SevenNet-l3i5+D3(BJ) (machine-learned potential) gives AgCuCl2 (P3m1) (remark: without LO-TO splitting) a maximum zone-center phonon frequency (no LO-TO splitting) of 268 cm-1.
PBE+U gives NaMnTlO3 (Fddd, orthorhombic) a maximum site-projected spin moment of 4.570 Bohr magnetons.
GW (G0W0 from PBE) gives cubic strontium fluoride (Fm-3m, cubic) (under 6 GPa) a theoretical minimum vertical band gap of 10.48 eV.
PET-OMAD-S+D3(BJ) (machine-learned potential) predicts that CdSnS2 (R3m, rhombohedral) has an atomic volume of 25 Å³/atom.
PBEsol predicts that Mo6PtAl (Pm-3, cubic) (biaxially strained by +1.6% in the (110) plane) has an atomic volume of 15 Å³/atom.
PET-OMat-S (machine-learned potential) predicts that Cd2Hg2S3Te (P3m1) has an atomic volume of 29 Å³/atom.
HSE06@PBE predicts that GaAlB2N4 (Cm) (-2% biaxial strain in the (100) plane) has a theoretical band-gap energy of 5.5 eV.
PBE predicts that Y2VCrO6 (P4/mmm, tetragonal) (in the unit cell of Nd2VCrO6) has a density of states within about 0.2 eV of the Fermi energy of 0.392 states/eV per atom, a spin polarization near EF of 56.93 % and a maximum site-projected spin moment of 2.604 Bohr magnetons.
MACE-MPA-0 (machine-learned potential) predicts that BaSrHf2O6 (Fm-3m) has an atomic volume of 15 Å³/atom.
HSE06@PBE predicts that In4TeSe2S (P3m1, trigonal) has a theoretical minimum vertical band gap of 0.744 eV.
PBEsol predicts that B1 lanthanum nitride (+2.4% strain along the [001] axis, no transverse cell relaxation) has a mean NN distance of 2.624 Å, a shortest center-to-vertex distance in the N coordination polyhedron of 2.624 Å and a maximum first-shell bond length around nitrogen of 2.687 Å.
WC predicts that CoSi2 (P-3m1) (on the lattice of CoGe2) has a total magnetic moment per atom of 0.0 μB per atom.
PBE gives Ga3Al2InN3P3 (P31m, trigonal) ((11-20) in-plane biaxial strain of +3%, no out-of-plane cell relaxation) a mean NN distance of 2.124 Å, a shortest center-to-vertex distance in the N coordination polyhedron of 2.010 Å and a maximum first-shell bond length around nitrogen of 2.052 Å.
HSE06@PBE predicts that Sr2NBr (strontium nitride bromide) (R-3m, rhombohedral) (in the unit cell of Sr2NCl) has a theoretical minimum vertical band gap of 2.964 eV.
r2SCAN predicts that AlB3P4 (P-43m, cubic) has a lowest zone-center optical phonon frequency (negative if imaginary) of 229.5 cm-1.
SevenNet-l3i5 (machine-learned potential) gives orthorhombic platinum silicide (biaxially strained by -3.6% in the (001) plane) an energy relative to the unstrained structure of 20.13 meV atom⁻¹ and an average in-plane normal stress (+ tensile, − compressive) of -6.070 GPa.